HF-dosed clean amorphous InGaZnO₄, 3.4 HF/nm², recoil ejection of F from the surface, 1.16 nm² slab at 0 K, F launched along the outward normal from 0.90 Å below the top atom, 1 bond to substrate In
functional: PBEsol on r²SCAN geometries
remark: not checked against measurements; a learned potential made the glass
unrelaxed binding energy of F (cost of removal as a neutral atom, all atoms fixed): 5.35 eV

chlorinated monoclinic HfO₂(1̄11) bearing 2.3 terminal Cl/nm² and 6.9 μ-Cl/nm², recoil ejection of HfCl from the surface, collective outward-normal kick to HfCl including bridging ligands, 6 Hf-O, 1 Hf-Cl and 1 Cl-Hf surface bonds, Hf 2.88 Å below the highest atom, 1.31 nm² cell, 0 K
functional: PBEsol on r²SCAN geometries
remark: not checked against measurements
energy required to fully detach neutral HfCl without re-optimisation of either fragment: 20.32 eV

amorphous Si₂N₂O with 1.7 NH₂, 3.4 OH and 3.4 NH per 100 Å², recoil ejection of H from the surface, H knocked outward at 0° to the surface normal, no atom higher, 1 H-N bond to the substrate, 1.18 nm² supercell at 0 K
functional: RPBE on r²SCAN geometries
remark: not checked against measurements; a learned potential made the glass
unrelaxed binding energy of H (cost of removal as a neutral atom, all atoms fixed): 4.95 eV

initially clean Cu(100) with 7.9 Cl atoms added per nm², recoil ejection of Cu from the surface, out-of-plane outward kick to Cu, surface bonds 8 Cu-Cu and 2 Cu-Cl, 1.66 Å below the highest atom, 1.01 nm² cell, T 0 K
functional: r²SCAN+rVV10 on r²SCAN geometries
remark: the same calculation in r2SCAN missed its lab check on differences between elements' cohesive energies
unrelaxed binding energy of Cu (cost of removal as a neutral atom, all atoms fixed): 4.55 eV

p(2×2)-reconstructed Ge(100) slab (initially adsorbate-free, tilted dimers) with HF added at an areal density of 1.6 nm⁻², recoil ejection of F from the surface, F knocked outward at 0° to the surface normal, no atom higher, 1 F-Ge bond to the substrate, 1.28 nm² supercell at 0 K
functional: HSE06 on r²SCAN geometries
remark: the same calculation in r2SCAN missed its lab check on differences between elements' cohesive energies
unrelaxed binding energy of F (cost of removal as a neutral atom, all atoms fixed): 4.72 eV

monolayer of MoS2, then modified (added F: 5.7 per nm²), recoil ejection of MoF6S2 from the surface, kick along the outward normal to the group MoF6S2 as a whole, which has 1 Mo-S bond to the surface and whose Mo lies 2.59 Å below the highest atom, 1.40 nm² cell at 0 K
functional: r2SCAN meta-GGA
remark: not checked against measurements
energy required to fully detach neutral MoF₆S₂ without re-optimisation of either fragment: 0.80 eV

initially bare Mo(100), then modified (added N: 1.3 per nm²), recoil ejection of Mo from the surface, kick along the outward normal to the Mo atom, which has 9 Mo-Mo and 1 Mo-N bonds to the surface and lies 0.60 Å below the highest atom, 0.79 nm² cell at 0 K
functional: r2SCAN meta-GGA
remark: this method missed its lab check on differences between elements' cohesive energies; r2SCAN probably overstates the slab's magnetism
unrelaxed binding energy of Mo (cost of removal as a neutral atom, all atoms fixed): 6.51 eV

bare Ag(100) surface, recoil ejection of Ag from the surface, outward normal kick, outermost Ag site with 8 Ag-Ag bonds to the surface, 1.33 nm² surface cell at 0 K
functional: RPBE on r²SCAN geometries
remark: the same calculation in r2SCAN missed its lab check on differences between elements' cohesive energies
unrelaxed binding energy of Ag (cost of removal as a neutral atom, all atoms fixed): 2.27 eV

initially bare cubic TaN(100), then modified (added Cl: 1.3 per nm²), recoil ejection of Cl from the surface, Cl knocked outward at 0° to the surface normal, no atom higher, 1 Cl-Ta bond to the substrate, 0.77 nm² supercell at 0 K
functional: r2SCAN meta-GGA
remark: not checked against measurements
unrelaxed binding energy of Cl (cost of removal as a neutral atom, all atoms fixed): 4.68 eV

clean Si(100)-p(2×2) buckled-dimer surface after addition of 8.5 Cl atoms per nm², recoil ejection of SiCl2 from the surface, entire SiCl₂ fragment knocked perpendicularly away from the surface, initially held by 2 Si–Si bonds with its Si atom 3.57 Å lower than the highest atom, lateral cell area 1.18 nm², 0 K
functional: r2SCAN meta-GGA
remark: this method missed its lab check on differences between elements' cohesive energies
energy required to fully detach neutral SiCl₂ without re-optimisation of either fragment: 3.75 eV

initially clean Al(111) with 4.8 O atoms added per nm², recoil ejection of O from the surface, O atom 0.01 Å below the topmost atom, with 3 O-Al bonds to the surface, recoil along the outward surface normal, 0.83 nm² cell, 0 K
functional: r²SCAN+rVV10 on r²SCAN geometries
remark: the same calculation in r2SCAN missed its lab check on differences between elements' cohesive energies; may be of another electronic state than r2SCAN's
unrelaxed binding energy of O (cost of removal as a neutral atom, all atoms fixed): 7.91 eV

initially clean MgO(100) in which O is replaced by 2 F, 5.7 per square nanometre, recoil ejection of Mg from the surface, kick along the outward normal to Mg, 1 Mg-O and 4 Mg-F bonds to the surface, 0.16 Å below the highest atom, 1.41 nm² cell at 0 K
functional: r²SCAN+rVV10 on r²SCAN geometries
remark: not checked against measurements
unrelaxed binding energy of Mg (cost of removal as a neutral atom, all atoms fixed): 12.10 eV

H-modified TiN(100) (16.8 H nm⁻² added to the bare surface), recoil ejection of NH3 from the surface, NH₃ launched as a whole along the outward normal, its N having 1 bond to surface Ti and lying 0.49 Å below the outermost atom, 0.71 nm² surface cell, T = 0 K
functional: r2SCAN meta-GGA
remark: not checked against measurements
energy required to fully detach neutral NH₃ without re-optimisation of either fragment: 1.53 eV

2×1-reconstructed Si₀.₅Ge₀.₅(100) with one H on each dimer atom, modified by H-to-Cl replacement at 6.5 per nm², recoil ejection of GeCl from the surface, kick along the outward surface normal applied to GeCl as a unit, 2 Ge-Ge and 1 Ge-Si surface bonds, Ge 2.05 Å beneath the topmost atom, 1.22 nm² supercell, T = 0 K
functional: RPBE on r²SCAN geometries
remark: not checked against measurements
energy required to fully detach neutral GeCl without re-optimisation of either fragment: 4.05 eV

bare rutile SnO2(110), recoil ejection of O from the surface, kick 25° from the outward normal at a random open azimuth to the O atom, which has 2 O-Sn bonds to the surface and is outermost, 1.29 nm² cell at 0 K
functional: HSE06 on r²SCAN geometries
remark: not checked against measurements; not converged with the k-mesh
unrelaxed binding energy of O (cost of removal as a neutral atom, all atoms fixed): 5.29 eV

bare Ru(101̄0) surface, recoil ejection of Ru from the surface, kick along the outward normal to Ru, 10 Ru-Ru bonds to the surface, 0.68 Å below the highest atom, 0.92 nm² cell at 0 K
functional: r2SCAN meta-GGA
remark: this method missed its lab check on differences between elements' cohesive energies; r2SCAN probably overstates the slab's magnetism
unrelaxed binding energy of Ru (cost of removal as a neutral atom, all atoms fixed): 8.18 eV